Calculated properties

Formula, Space group, Functional, Bulk modulus [GPa]
orthorhombic YMn₂C₂, "Fddd, No. 70", DFT (r2SCAN), 135
Ni2ScGeO6, P1, r²SCAN+U, 205
orthorhombic La₄SiSbN, "Cmcm, No. 63", r²SCAN+rVV10, 66
monoclinic BaThTe₄, "C2/m, No. 12", r²SCAN+rVV10, 41
monoclinic La₁₁Cu₄Si₆, "C2/m, No. 12", DFT (r2SCAN), 57
tetragonal Rb₂PdH₄, "P4₂/mnm, No. 136", DFT (r2SCAN), 14
monoclinic Bi₂FeSnO₆, "P2₁/c, No. 14", r²SCAN+U, 147
tetragonal Sr₂MgCu₃As₄, "P-4m2, No. 115", DFT (r2SCAN), 73
C24H20N2O6, P-1, r²SCAN+rVV10, 13
rhombohedral Y₈Sn₃BiTe₄, "R-3m, No. 166", r²SCAN+rVV10, 60
HoS, Fm-3m, DFT (r2SCAN), 108
rhombohedral Cr₂GeVS₆, "R3, No. 146", DFT (r2SCAN), 95
triclinic C₂₀H₂₂Br₂N₂O₂, "P-1, No. 2", r²SCAN+rVV10, 15
monoclinic Hg(IO₃)₂, "P2₁, No. 4", r²SCAN+rVV10, 47
orthorhombic Hf₂CuGe₄, "Cmcm, No. 63", DFT (r2SCAN), 127
rhombohedral Ca₂PbI₆, "R-3m, No. 166", r²SCAN+rVV10, 14
tetragonal Ir₂TiAl, "P4/mmm, No. 123", DFT (r2SCAN), 248
rhombohedral Hf₆O, "R-3, No. 148", DFT (r2SCAN), 135
tetragonal La₃Au₂Zn, "P4/mmm, No. 123", DFT (r2SCAN), 62
tetragonal V₅W₄Fe, "P4/mmm, No. 123", DFT (r2SCAN), 227
monoclinic CsLiF₂, "C2/c, No. 15", DFT (r2SCAN), 32
orthorhombic Co₂NiPt₆, "Fmmm, No. 69", DFT (r2SCAN), 241
Ta3NbC2As2, P3m1, DFT (r2SCAN), 228
trigonal Nb₄V₂Mo₃, "P-3m1, No. 164", DFT (r2SCAN), 189
Ru4CuAl5, P4/mmm, DFT (r2SCAN), 198
triclinic C₁₆H₁₆CdN₆O₈, "P-1, No. 2", r²SCAN+rVV10, 27
orthorhombic HfTaMn, "Imma, No. 74", DFT (r2SCAN), 130
Ti5Si3N, P63/mcm, DFT (r2SCAN), 172
orthorhombic LaSn₄, "Imma, No. 74", DFT (r2SCAN), 55
tetragonal Y₂RuPt₃Ge₄, "P-4m2, No. 115", DFT (r2SCAN), 153
trigonal SrGe₄O₉, "P321, No. 150", DFT (r2SCAN), 100
cubic NbMo₃, "Fm-3m, No. 225", DFT (r2SCAN), 249